At the r²SCAN level, a Zn atom (bonded to 4 O; 2.44 Å from the defect) at interstitial H (charge -1; as H on metal; nearest metals In at 1.8 Å, In at 2.2 Å, Zn at 2.4 Å, Ga at 3.1 Å and Ga at 3.3 Å) in glassy InGaZnO₄ (remark: not checked against measurements; a learned potential made the glass; usually not the lowest form at this charge; includes a lasting rearrangement of the glass; without the cell's charged background, about 0.2 eV higher per unit of positive charge; with the core hole its sign may differ) shows an initial-state Zn 1s binding-energy shift (relative to its element's mean in the defect-free film) of 0.06 eV and an initial-state Zn 1s binding-energy shift (relative to the same atom without the defect) of 0.05 eV. At the r²SCAN level, a Zn atom (bonded to 4 O; 3.24 Å from the defect) at an O vacancy holding one H (charge -1; as H on metal; the missing O was bonded to 1 In and 2 Ga; nearest metals Ga at 1.8 Å, Ga at 2.0 Å, In at 2.5 Å, Zn at 3.3 Å and Ga at 3.4 Å) in non-crystalline In–Ga–Zn oxide with [In]:[Ga]:[Zn] = 1:4:1 (remark: not checked against measurements; a learned potential made the glass; it may ionize in a larger cell; metals trap two of the electrons, and in HSE06 such forms are almost never as stable as charge +1; without the cell's charged background, about 0.2 eV higher per unit of positive charge; with the core hole its sign may differ) shows an initial-state Zn 1s binding-energy shift (relative to its element's mean in the defect-free film) of -0.06 eV and an initial-state Zn 1s binding-energy shift (relative to the same atom without the defect) of -0.15 eV.